Calculated properties

DD-RSH-CAM run on Si2CN4 (silicon carbodiimide nitride) [Aea2], W interstitial defect finished: d_min(W–C), q = -3 = 2.08 angstrom